- O3 adsorbed on amorphous Al2O3 with 7.2 F per nm², coverage 0.90 per nm², intact: r²SCAN+rVV10 (remark: not checked against measurements; the gap nearly closes, so it's sensitive to the cell and method; one small patch, and a learned potential made the glass; the surface is metastable, as it has a lower form) adsorption energy (negative if bound) -0.79 eV
- polar orthorhombic (Pca21) Hf0.5Zr0.5O2 with Ge on 6.25% of the cation sites, (111) film at +1% biaxial strain, one quasi-random Hf15Zr15Ge2O64 cell: r²SCAN+rVV10 mean Bader charge of Ge 2.52 e, mean Bader charge of Hf 2.73 e, mean Bader charge of Zr 2.69 e, mean Bader charge of O -1.35 e
- decomposition of surface-bound SiHF2 to surface-bound SiHF and fluorine adatom on Ir(111): optB88-vdW//rev-vdW-DF2 (remark: not checked against measurements) reaction energy (each species adsorbed separately) 1.10 eV
- wz-GaN:Be,Si with 16.7% Be and 16.7% Si as percentages of all cation sites, stress-free, one quasi-random Ga32Be8Si8N48 cell: GGA-PBEsol (remark: not checked against measurements) static permittivity perpendicular to c (at fixed strain) 10.41, static permittivity along c (at fixed strain) 11.39
- W native oxide, modeled as a-WO3 with 4.1 OH/nm², reaction OH* + Hacac → acac* + H2O (Hacac = acetylacetone (enol)), 1.46 nm² cell, gas at 10 Pa: transition-state theory on ωB97M-V//r²SCAN+rVV10 (remark: r2SCAN+rVV10 missed its lab check on sticking probabilities; one patch of a glass that a learned potential made; with estimated vibrations) Arrhenius activation energy of the reaction from the adsorbed state (250 °C) 1.42 eV, log10 of the rate constant of the reaction from the adsorbed state in s⁻¹ (250 °C) -0.7, log10 of the reaction probability per collision (250 °C) -10.2
- hexagonal La2O3 [P-3m1], F on O's site next to a vacancy of La, in its lowest form at each charge: DD-r²SCAN (remark: not checked against measurements) lowest principal value of the elastic dipole (positive if it expands the crystal) (charge -4, Fermi level at the valence band top) 5.8 eV, middle principal value of the elastic dipole (positive if it expands the crystal) (charge -4, Fermi level at the valence band top) 14.8 eV, highest principal value of the elastic dipole (positive if it expands the crystal) (charge -4, Fermi level at the valence band top) 16.0 eV
- gas-phase negative ion formation via e⁻ + SiH2 → SiH⁻ + H: r²SCAN-D4//ωB97X-D3(BJ) (remark: not checked against measurements) thermochemical threshold energy at 0 K 1.65 eV
- InGaZnO4 in a low-density amorphous state at 5.24 g/cm³, O atom (bonded to 2 In and 2 Zn; 3.40 Å from the defect) at an O vacancy holding one H (charge +1; as H on metal; the missing O was bonded to 1 Ga and 2 Zn; nearest metals Ga at 1.9 Å, Zn at 2.1 Å, Zn at 2.2 Å, Zn at 3.0 Å and Ga at 3.0 Å): r²SCAN (remark: such values missed their lab check; a learned potential made the glass; includes a lasting rearrangement of the glass) quadrupole coupling C_Q of ¹⁷O -1.45 MHz, field-gradient asymmetry η 0.53
- low quartz (SiO2), Bi_Si, net spin 1 μB at charge 0 and 0 μB at charge -1: HSE (remark: one vibration describes it poorly; such barriers missed their lab check, and real ones can be far lower) classical capture barrier from the configuration-coordinate curves (hole capture at charge -1) 2.28 eV, Marcus capture barrier (hole capture at charge -1) 0.72 eV
- bare monoclinic HfO2(001) substrate, ordered monolayer of the thiol C18H38S (R-SH → RS* + H*, R = octadecyl, H* on a surface anion), 3.79 molecules per nm², 1 per cell: rev-vdW-DF2 number of gauche bonds in the tails 0 per cell, mean number of bonds to the surface 2 per molecule, mean bond length from the molecule's S to the surface's Hf 2.79 Å
- *CHCHCHCHC + *O → *CHCCHCHC + *OH on Ru(10-11): optB88-vdW//rev-vdW-DF2 (remark: not checked against measurements) reaction energy (each species adsorbed separately) 0.48 eV
- a regular Si-Si bond near the interface of SiO2 on Si0.75Ge0.25(001) strained to Si, 1.6 Å into the Si0.75Ge0.25 from interface 1, total charge 0, reaction: Si-Si + HCl → Si-Cl + H-Si: RPBE (remark: one path at one site in one model; not checked against measurements) reaction energy (final less initial state) 0.59 eV